Simulation summary

According to DFT (r2SCAN), an O atom (bonded to 1 In, 1 Ga and 1 Zn; 2.42 Å from the defect) at interstitial H (charge -1; as a hydroxyl; nearest metals Zn at 2.5 Å, In at 2.5 Å, In at 2.7 Å, Zn at 2.7 Å and Zn at 2.8 Å) in a-InGaZnO4 (cooling rate 270 K/ps) (remark: such values missed their lab check; a learned potential made the glass; the structure isn't a minimum in HSE06; it may ionize in a larger cell; metals trap two of the electrons, and in HSE06 such forms are almost never as stable as charge +1; includes a lasting rearrangement of the glass) has a quadrupole coupling C_Q of ¹⁷O of 5.05 MHz and a field-gradient asymmetry η of 0.28.